First-principles data

r2SCAN with semicore states run on a-In–Ga–Zn–O with cation ratio In:Ga:Zn = 3:1:1, O atom (bonded to 3 In and 1 Ga at 1.98 to 2.45 Å), defect-free, quenched sample 2 (remark: such values missed their lab check; a learned potential made the glass) finished: quadrupole coupling C_Q of ¹⁷O = -1.49 MHz
DFT-r2SCAN run on a-In–Ga–Zn–O with cation ratio In:Ga:Zn = 4:2:3, O atom (bonded to 1 In, 1 Ga and 2 Zn; 2.59 Å from the defect) at interstitial H (charge -1; as H on metal; nearest metals Zn at 1.7 Å, In at 2.0 Å, Ga at 2.5 Å, Zn at 3.0 Å and In at 3.1 Å) (remark: such values missed their lab check; a learned potential made the glass; usually not the lowest form at this charge; includes a lasting rearrangement of the glass) finished: quadrupole coupling C_Q of ¹⁷O = -1.79 MHz, field-gradient asymmetry η = 0.78
DFT-r2SCAN run on InGaZnO₄ quenched into the amorphous state at 270 K ps⁻¹, O atom (bonded to 2 In and 1 Ga; 3.66 Å from the defect) at an O vacancy (charge +2; the missing O was bonded to 1 In, 1 Ga and 1 Zn; nearest metals Zn at 2.0 Å, In at 2.3 Å, Ga at 2.5 Å, Zn at 3.1 Å and In at 3.3 Å) (remark: such values missed their lab check; a learned potential made the glass) finished: quadrupole coupling C_Q of ¹⁷O = 5.83 MHz, field-gradient asymmetry η = 0.18
DFT-r2SCAN run on a-In–Ga–Zn–O with cation ratio In:Ga:Zn = 1:1:2, O atom (bonded to 1 Ga and 2 Zn; 2.81 Å from the defect) at an O vacancy holding one H (charge -1; as H on metal; the missing O was bonded to 1 In, 1 Ga and 2 Zn; nearest metals Zn at 2.0 Å, Ga at 2.0 Å, In at 2.1 Å, Zn at 2.3 Å and Zn at 3.4 Å) (remark: such values missed their lab check; a learned potential made the glass; it may ionize in a larger cell; metals trap two of the electrons, and in HSE06 such forms are almost never as stable as charge +1) finished: quadrupole coupling C_Q of ¹⁷O = 4.78 MHz, field-gradient asymmetry η = 0.53
DFT-r2SCAN run on amorphous In-Ga-Zn oxide (In:Ga:Zn = 10:1:1), O atom (neighbours In at 2.06 Å (which has 5 O), In at 2.11 Å (5 O), In at 2.11 Å (6 O); 2.98 Å from the defect) at an O vacancy holding one H (charge +1; as H on metal; the missing O was bonded to 4 In; nearest metals In at 2.1 Å, In at 2.2 Å, In at 2.3 Å, In at 2.6 Å and In at 3.5 Å) (remark: such values missed their lab check; a learned potential made the glass) finished: quadrupole coupling C_Q of ¹⁷O = 5.46 MHz, field-gradient asymmetry η = 0.66
LAK on r2SCAN geometries run on a-In–Ga–Zn–O with cation ratio In:Ga:Zn = 1:3:2, O atom (bonded to 1 In, 1 Ga and 1 Zn at 1.81 to 2.17 Å), defect-free, quenched sample 1 (remark: such values missed their lab check; a learned potential made the glass) finished: quadrupole coupling C_Q of ¹⁷O = 4.66 MHz
LAK on r2SCAN geometries run on In-Ga-O in the amorphous phase (In:Ga at. ratio 1:1), O atom (bonded to 2 In and 1 Ga; 2.94 Å from the defect) at an O vacancy (charge +2; the missing O was bonded to 2 In and 1 Ga; nearest metals In at 2.2 Å, In at 2.4 Å, Ga at 2.8 Å, Ga at 3.1 Å and Ga at 3.4 Å) (remark: such values missed their lab check; a learned potential made the glass; includes a lasting rearrangement of the glass) finished: quadrupole coupling C_Q of ¹⁷O = 5.49 MHz
HSE06 on r2SCAN geometries run on a-In–Ga–Zn–O with cation ratio In:Ga:Zn = 2:1:3, O atom (bonded to 1 In, 2 Ga and 1 Zn at 1.96 to 2.28 Å), defect-free, quenched sample 1 (remark: such values missed their lab check; a learned potential made the glass) finished: quadrupole coupling C_Q of ¹⁷O = 2.13 MHz
LAK on r2SCAN geometries run on amorphous In-Zn oxide (In:Zn = 1:2), O atom (bonded to 1 In and 3 Zn; 3.14 Å from the defect) at an O vacancy (charge 0; the missing O was bonded to 2 In and 2 Zn; nearest metals In at 1.5 Å, Zn at 1.9 Å, In at 2.6 Å, Zn at 3.0 Å and Zn at 3.0 Å) (remark: such values missed their lab check; a learned potential made the glass) finished: quadrupole coupling C_Q of ¹⁷O = -1.98 MHz
HSE06 on r2SCAN geometries run on Ga-Zn-O in the amorphous phase (Ga:Zn at. ratio 2:1), O atom (bonded to 3 Ga; 2.55 Å from the defect) at an O vacancy holding two H (charge 0; as two H on metals; the missing O was bonded to 3 Ga; nearest metals Ga at 1.6 Å, Ga at 2.2 Å, Ga at 3.1 Å, Zn at 3.2 Å and Ga at 3.3 Å) (remark: such values missed their lab check; a learned potential made the glass) finished: quadrupole coupling C_Q of ¹⁷O = 5.19 MHz
HSE06 on r2SCAN geometries run on a-In–Ga–Zn–O with cation ratio In:Ga:Zn = 3:1:2, O atom (bonded to 3 In; 3.13 Å from the defect) at an O vacancy holding two H (charge 0; as two H on metals; the missing O was bonded to 2 In, 1 Ga and 1 Zn; nearest metals In at 2.1 Å, In at 2.1 Å, Ga at 2.3 Å, Zn at 2.8 Å and Ga at 3.3 Å) (remark: such values missed their lab check; a learned potential made the glass; includes a lasting rearrangement of the glass) finished: quadrupole coupling C_Q of ¹⁷O = 4.29 MHz
LAK on r2SCAN geometries run on a-In–Ga–Zn–O with cation ratio In:Ga:Zn = 5:1:6, O atom (bonded to 1 In and 3 Zn; 3.23 Å from the defect) at interstitial H (charge +1; as a hydroxyl; nearest metals Zn at 2.2 Å, Zn at 2.3 Å, Zn at 2.4 Å, In at 2.8 Å and In at 2.9 Å) (remark: such values missed their lab check; a learned potential made the glass) finished: quadrupole coupling C_Q of ¹⁷O = 1.06 MHz
DFT-r2SCAN run on a-In–Ga–Zn–O with cation ratio In:Ga:Zn = 2:3:1, O atom (bonded to 2 In, 1 Ga and 1 Zn; 3.69 Å from the defect) at an O vacancy holding one H (charge +1; as H on metal; the missing O was bonded to 2 In and 1 Ga; nearest metals Ga at 1.7 Å, In at 2.1 Å, In at 3.3 Å, In at 3.5 Å and Ga at 3.6 Å) (remark: such values missed their lab check; a learned potential made the glass) finished: quadrupole coupling C_Q of ¹⁷O = -2.66 MHz, field-gradient asymmetry η = 0.80
DFT-r2SCAN run on amorphous In-Ga-Zn oxide (In:Ga:Zn = 5:1:3), O atom (bonded to 2 In and 1 Ga; 3.14 Å from the defect) at interstitial H (charge -1; as H on metal; nearest metals In at 1.8 Å, Zn at 1.9 Å, In at 2.3 Å, Ga at 2.5 Å and Zn at 3.4 Å) (remark: such values missed their lab check; a learned potential made the glass; usually not the lowest form at this charge) finished: quadrupole coupling C_Q of ¹⁷O = 5.51 MHz, field-gradient asymmetry η = 0.36
r2SCAN with semicore states run on amorphous In-Ga-Zn oxide (In:Ga:Zn = 2:1:1), O atom (bonded to 2 In and 1 Zn at 1.89 to 2.13 Å), defect-free, quenched sample 4 (remark: such values missed their lab check; a learned potential made the glass) finished: quadrupole coupling C_Q of ¹⁷O = 2.94 MHz
DFT-r2SCAN run on In-Ga-O in the amorphous phase (In:Ga at. ratio 2:1), O atom (bonded to 2 In and 2 Ga; 3.44 Å from the defect) at an O vacancy holding one H (charge -1; as H on metal; the missing O was bonded to 2 In and 1 Ga; nearest metals In at 1.4 Å, In at 1.9 Å, Ga at 2.2 Å, In at 3.4 Å and In at 3.4 Å) (remark: such values missed their lab check; a learned potential made the glass; metals trap two of the electrons, and in HSE06 such forms are almost never as stable as charge +1) finished: quadrupole coupling C_Q of ¹⁷O = 1.59 MHz, field-gradient asymmetry η = 0.78
LAK on r2SCAN geometries run on In-Zn-O in the amorphous phase (In:Zn at. ratio 2:1), O atom (bonded to 4 In at 2.16 to 2.32 Å), defect-free, quenched sample 1 (remark: such values missed their lab check; a learned potential made the glass) finished: quadrupole coupling C_Q of ¹⁷O = -1.81 MHz
LAK on r2SCAN geometries run on In-Ga-O in the amorphous phase (In:Ga at. ratio 3:1), O atom (bonded to 4 In; 2.47 Å from the defect) at an O vacancy (charge +2; the missing O was bonded to 2 In and 1 Ga; nearest metals In at 2.4 Å, In at 2.5 Å, Ga at 3.0 Å, In at 3.2 Å and Ga at 3.4 Å) (remark: such values missed their lab check; a learned potential made the glass) finished: quadrupole coupling C_Q of ¹⁷O = -2.01 MHz
DFT-r2SCAN run on a-In–Ga–Zn–O with cation ratio In:Ga:Zn = 1:4:1, O atom (bonded to 3 Ga at 1.87 to 1.93 Å), defect-free, quenched sample 2 (remark: such values missed their lab check; a learned potential made the glass) finished: quadrupole coupling C_Q of ¹⁷O = 5.26 MHz, field-gradient asymmetry η = 0.53
r2SCAN with semicore states run on amorphous Ga2O3, O atom (bonded to 3 Ga at 1.86 to 2.09 Å), defect-free, quenched sample 1 (remark: such values missed their lab check; a learned potential made the glass; the sign means little, as η is near 1) finished: quadrupole coupling C_Q of ¹⁷O = -4.83 MHz
DFT-r2SCAN run on a-In₂O₃, O atom (of a hydroxyl; neighbours In at 2.21 Å (which has 5 O), In at 2.22 Å (5 O), In at 2.28 Å (5 O); H at 0.972 Å; 0.97 Å from the defect) at an O vacancy holding two H (charge +2; as one H on metal and a hydroxyl; the missing O was bonded to 4 In; nearest metals In at 2.1 Å, In at 2.5 Å, In at 2.8 Å, In at 2.9 Å and In at 3.5 Å) (remark: such values missed their lab check; a learned potential made the glass) finished: quadrupole coupling C_Q of ¹⁷O = -5.93 MHz, field-gradient asymmetry η = 0.04
LAK on r2SCAN geometries run on In-Zn-O in the amorphous phase (In:Zn at. ratio 1:1), O atom (bonded to 2 In and 2 Zn at 1.96 to 2.25 Å), defect-free, quenched sample 3 (remark: such values missed their lab check; a learned potential made the glass) finished: quadrupole coupling C_Q of ¹⁷O = 3.55 MHz
DFT-r2SCAN run on a-In–Ga–Zn–O with cation ratio In:Ga:Zn = 2:1:2, O atom (bonded to 1 Ga and 2 Zn; 3.26 Å from the defect) at an O vacancy (charge +2; the missing O was bonded to 1 In, 1 Ga and 1 Zn; nearest metals Zn at 2.3 Å, Ga at 2.7 Å, In at 3.0 Å, In at 3.1 Å and Ga at 3.4 Å) (remark: such values missed their lab check; a learned potential made the glass) finished: quadrupole coupling C_Q of ¹⁷O = 4.02 MHz, field-gradient asymmetry η = 0.35
HSE06 on r2SCAN geometries run on a-In–Ga–Zn–O with cation ratio In:Ga:Zn = 4:1:1, O atom (bonded to 1 In and 2 Ga; 3.38 Å from the defect) at interstitial H (charge -1; as a hydroxyl; nearest metals In at 2.4 Å, In at 2.4 Å, In at 2.5 Å, In at 2.9 Å and Ga at 3.0 Å) (remark: such values missed their lab check; a learned potential made the glass; metals trap two of the electrons, and in HSE06 such forms are almost never as stable as charge +1; includes a lasting rearrangement of the glass) finished: quadrupole coupling C_Q of ¹⁷O = 5.37 MHz
LAK on r2SCAN geometries run on amorphous Ga-Zn oxide (Ga:Zn = 1:2), O atom (bonded to 4 Zn; 3.72 Å from the defect) at an O vacancy holding one H (charge -1; as H on metal; the missing O was bonded to 1 Ga and 3 Zn; nearest metals Zn at 1.5 Å, Zn at 1.6 Å, Zn at 1.8 Å, Zn at 2.0 Å and Zn at 3.3 Å) (remark: such values missed their lab check; a learned potential made the glass; metals trap two of the electrons, and in HSE06 such forms are almost never as stable as charge +1) finished: quadrupole coupling C_Q of ¹⁷O = -2.32 MHz
LAK on r2SCAN geometries run on amorphous In-Ga-Zn oxide (In:Ga:Zn = 2:2:1), O atom (bonded to 2 In and 1 Ga at 1.84 to 2.26 Å), defect-free, quenched sample 3 (remark: such values missed their lab check; a learned potential made the glass) finished: quadrupole coupling C_Q of ¹⁷O = 4.31 MHz
HSE06 on r2SCAN geometries run on a-In–Ga–Zn–O with cation ratio In:Ga:Zn = 1:2:1, O atom (bonded to 1 In and 2 Ga; 2.81 Å from the defect) at interstitial H (charge -1; as a hydroxyl; nearest metals Ga at 2.5 Å, Ga at 2.6 Å, Zn at 2.6 Å, In at 2.8 Å and Ga at 2.8 Å) (remark: such values missed their lab check; a learned potential made the glass; it may ionize in a larger cell; metals trap two of the electrons, and in HSE06 such forms are almost never as stable as charge +1) finished: quadrupole coupling C_Q of ¹⁷O = 5.59 MHz
LAK on r2SCAN geometries run on In-Ga-O in the amorphous phase (In:Ga at. ratio 1:5), O atom (bonded to 3 Ga; 3.43 Å from the defect) at an O vacancy holding two H (charge 0; as two H on metals; the missing O was bonded to 1 In and 3 Ga; nearest metals Ga at 2.1 Å, Ga at 2.1 Å, In at 2.3 Å, Ga at 2.8 Å and In at 3.5 Å) (remark: such values missed their lab check; a learned potential made the glass) finished: quadrupole coupling C_Q of ¹⁷O = 4.14 MHz